Computed values

r2SCAN+rVV10 gives fcc palladium (111) grown on orthorhombic Ti6Ge5 (110) an interface separation energy of 4.39 J m⁻², a shortest interatomic distance across the interface of 2.31 Å and a Φ(Pd) − Φ(Ti6Ge5) of 0.69 eV.
r2SCAN gives P in place of As at the interface of Pd(001) on GaAs(001) (0.78×10¹⁴ per cm²) (remark: an idealized interface; this method failed its lab check on Si and Ge) an interfacial segregation energy relative to bulk GaAs of -0.05 eV and a ΔφBn, doped minus clean interface of -0.01 eV.
r2SCAN predicts that the yttrium/AlGaAs2 (110) metal-semiconductor junction has an interface energy of -2.63 J m⁻².
r2SCAN predicts that Ta in Mo at 650 K has a ΔG_seg at grain boundaries of -0.057 eV, a grain boundary segregation energy for the lowest-energy site of -0.240 eV and a misfit volume ΔV of 2.029 Å³.